| compound | space group | theory | remark | excess enthalpy over a mechanical mixture of R-3c Y<sub>2</sub>O<sub>3</sub> and R-3c Ga<sub>2</sub>O<sub>3</sub> [meV/atom] |
|---|---|---|---|---|
| rhombohedral GaY<sub>3</sub>O<sub>6</sub> | R3, No. 146 | PBE0 | doubtful: it includes the strain energy of another functional's geometry | 57.88 |